[SevenNet-0 (machine-learned potential)] Sn2Ge9Pb (P3m1): bulk modulus K = 41 GPa
[Hartree-Fock] AlGa2BP4 (P3m1): volume per atom = 19.0 Å³/atom
[HSEsol] CuScY (I4mm): Debye temperature from elastic constants = 323.0 K
[HSE] CdYCsCl6 (P312), in the unit cell of CsYCdBr6: computed energy band gap = 5.20 eV
[HSE06+D3(BJ)] SrH2S2 (P-3m1): computed energy band gap = 4.42 eV
[GGA-PBEsol] MgRuGe2O6 (C2/m), on the lattice of MgRuPb2O6: mean nearest-neighbour (NN) spacing = 1.995 Å, mean distance d_avg of the 5 nearest atoms from the Ge site = 2.222 Å
[PBEsol+D3(BJ)] Al2Se2S (Cm), in the unit cell of Ga2Se2S: computed energy band gap = 2.19 eV
[PET-OMat-S (machine-learned potential)] Cu2PtMn (I4/mmm), under uniaxial strain of +4.5% in the [110] direction, other dimensions fixed: total energy per atom referenced to zero strain = 18.55 meV atom⁻¹, tension-positive uniaxial stress = 9.270 GPa
[vdW-DF-cx] antifluorite Mg2C, ε_biax = -1.5% in the (001) plane: volume per atom = 13.4 Å³/atom
[rVV10] ordered TaSnS3.5Se0.5 (P3m1): minimum optical phonon frequency ω_min at the Γ point (imaginary modes negative) = 17.73 1/cm
[HSE06+BSE] Cs3HF2 (P-3m1): lowest direct exciton binding energy = 1.253 eV, lowest dipole-allowed exciton energy = 3.374 eV, n at 589 nm including e–h interaction = 1.770
[GGA-PBEsol] ordered AuIn0.5Al0.5SSe (C2), -3% biaxial strain parallel to (010), zero out-of-plane strain: one-third of the trace of the high-frequency dielectric tensor = 9.028, directionally averaged long-wavelength refractive index = 3.005
[GGA-PBEsol] Ru7Nb (Cmm2): resistivity ρ at 300 K = 20.2 μΩ cm
[GLLB-SC] Ca2SrAs2 (P-3m1), in the unit cell of SrCa2P2: computed Eg^dir = 3.490 eV
[GGA-PBEsol] MnW2Co3Pt3Ni3 (P-1) (remark: doubtful: it relaxed to a cell whose proportions differ from the given one's by over 8%): volume per atom = 12.5 Å³/atom
[MACE-MPA-0 (machine-learned potential)] VBa2O4 (I4/mmm) (remark: without LO-TO splitting): highest optical phonon frequency at Γ = 457 1/cm
[LAK] La2CCl (R-3m): DOS near EF (about ±0.2 eV) = 0.418 states/eV per atom, mean magnitude of the group velocity on the Fermi surface = 4.624 10⁵ m/s
[MACE-MPA-0 (machine-learned potential)] SnCdNa2Se3S (P1): volume per atom = 30.6 Å³/atom
[HSE] ordered In0.6Al0.4P0.6As0.4 (Imm2), +2% biaxial strain parallel to (001), zero out-of-plane strain: computed energy band gap = 1.41 eV
[WC] ordered Mg0.5Zn0.5O (Cmmm), +1% biaxial strain parallel to (001), zero out-of-plane strain: total energy per atom referenced to zero strain = 1.859 meV atom⁻¹, average in-plane stress (tensile positive) = 2.314 GPa
[rSCAN] Ga2MgGeN4 (Pm), in the unit cell of MgAl2GeN4: computed Eg^dir = 2.361 eV
[LDA] ordered Sn0.375Ge0.25Si0.375 (P3m1), at 1 gigapascals: volume per atom = 25.1 Å³/atom
[SCAN] KNaCdSnS4 (I-4): directionally averaged hole effective mass (harmonic mean) = 0.964 m0
[GGA-PBEsol] Ag2HgSnS3Se (Cm) (remark: without LO-TO splitting): highest optical phonon frequency at Γ = 321 1/cm
[r²SCAN] ordered KNa0.25Li0.75S0.5Se0.5 (Fmm2): total (electronic + ionic) dielectric constant = 8.4
[LDA] ordered Ga0.25Al0.75P (P3m1): computed energy band gap = 1.58 eV
[r²SCAN] BiSc2AsO6 (R3m): E_f = -2.53 eV per atom
[SCAN] ordered Ta0.5Nb0.5N (Pmma): E_f = -1.19 eV per atom
[r2SCAN+rVV10] AlScY2O6 (R-3): E_f = -3.76 eV per atom
[r²SCAN] K4Se3S (P3m1): CBM effective mass = 0.55 m0
[GGA-PBEsol] Ga5InNPSb4 (Pmm2): DOS near EF (about ±0.4 eV) = 0.085 states/eV per atom, shear modulus (VRH average) = 33.68 GPa, E_VRH = 85.73 GPa, maximum phonon frequency at Γ (simulation cell) = 567.6 1/cm, Poisson's ratio (Voigt–Reuss–Hill average) = 0.273, polycrystalline longitudinal sound velocity = 4.361 km/s
[GGA-PBEsol] ordered Hf0.5Zr0.5ScGa2Sb2 (I4mm): E_f = -0.49 eV per atom